Simulation summary

- YBiO4 (P21/c): DFT-r2SCAN bulk modulus B0 158 GPa
- intermetallic TaReIr (I41/amd, tetragonal): DFT-r2SCAN bulk modulus B0 315 GPa
- chromium manganese hydride (Cr2Mn3H5) (P-3m1, trigonal): DFT-r2SCAN bulk modulus B0 120 GPa
- niobium vanadium germanide (Nb2V3Ge) (R-3m, rhombohedral): DFT-PBEsol bulk modulus B0 197 GPa